First-principles data

YAu6Al (C2/m) by r²SCAN -> average Bader volume of Y 13.5 Å^3, average Bader volume of Au 20.9 Å^3, average Bader volume of Al 7.5 Å^3
Ga7PdBa2 (P-4m2) by r²SCAN -> calculated E_g 0.00 eV